Computed values

AlN (P63mc, no. 186), 30° Shockley partial on (0001), Burgers vector 1/3⟨1-100⟩, line along ⟨11-20⟩, glide plane (0001), core structure: Al core: glide set, with its core atoms paired along the line; N core: glide set, unreconstructed, dipole array with cores 14 Å apart / r2SCAN (remark: not checked against measurements; the cell has little or no gap, so it may not be converged) / shortest Al-N bond (at the N core) 1.81 Å / longest Al-N bond (at the N core) 1.96 Å